A neutral O vacancy (next to 1 V) in VRuMo2O10 (P4) (28-atom cell) was studied in OFR2 (remark: doubtful), where its spin polarisation near the Fermi level equals 41.92 % and its net spin moment of the cell equals 3.563 μB.
P_{S} (next to 2 In and 1 Sc) in InS₃Sc (Cc, No. 9) (1 out of 18) was studied in r2SCAN+D3(BJ)-ATM, where its net spin moment of the cell equals 1 μB and its largest spin moment on one atom equals 0.467 μB.
NiRh₄Si₂ (R-3m, No. 166) was studied in vdW-DF-C09, where its density of states within about 0.2 eV of the Fermi level equals 0.768 states/eV per atom.
Se_{O} (site 1 of 4) in BaNb₇O₉ (P4/mmm, No. 123) (1 out of 18) was studied in v2-sregTM, where its density of states within about 0.4 eV of the Fermi level equals 0.261 states/eV per atom.
Within LAK, a (11-20)-oriented surface of AlSbTeZn (R3m, No. 160) (slab thickness = 8.7 Å) (remark: doubtful: it includes the strain energy of another functional's geometry) is found to have a surface energy of 0.48 J/m².
Within PBEsol, W_{Hf} (site 3 of 3) in CHf₆N₆V (I4/mmm, No. 139) (16.7% W doping) is found to have a density of states within about 0.4 eV of the Fermi level of 0.433 states/eV per atom.
Within HSE06, NbNiZr₇ (Fmm2, No. 42) is found to have a volume of 20.9 Å³ per atom.
A sheet of SeTa₂ (P4/nmm, No. 129) (number of layers: 3) was studied in r2SCAN+D3(BJ), where its density of states within about 0.2 eV of the Fermi level equals 0.617 states/eV per atom.
Neutral Vac_{N} (next to 3 Hf and 3 Zr) in HfN₂Sn₂Zr₃ (P3m1, No. 156) (32-atom cell, μi = μi(pure element)) was studied in PET-MAD-S 1.6 (machine-learned potential), where its defect formation energy equals 4.20 eV.
Within r2SCAN, In_{Pb} (site 1 of 2) in O₄Pb₃ (Pbam, No. 55) (1 out of 12) is found to have a substitution energy of -0.76 eV.
A (001)-oriented surface of AgF₄Pd (P2₁/c, No. 14) (slab thickness = 11.2 Å) was studied in PBEsol, where its theoretical band gap equals 0.23 eV.
IrNb₄Ru₅ (P-1, No. 2) was studied in PBEsol, where its energy of formation equals -0.24 eV per atom.
Within LDA, BiPPd₄ (Cm, No. 8) (remark: doubtful: it includes the strain energy of another functional's geometry) is found to have an energy of formation of -0.32 eV per atom.
A (11-20)-oriented surface of Br₃CsNi (P6₃/mmc, No. 194) (slab thickness = 7.4 Å) was studied in HSE06, where its ionization potential equals 6.69 eV.
Within HSE12s, a (010)-oriented surface of PbSSeSn (P2₁/m, No. 11) (slab thickness = 8.4 Å) is found to have a theoretical smallest direct gap of 1.880 eV.
Within r2SCAN+SOC, neutral Vac_{Au} in AuCuIn₄ (P4/mmm, No. 123) (simulation box of 24 atoms) is found to have a density of states within about 0.4 eV of the Fermi level of 0.341 states/eV per atom.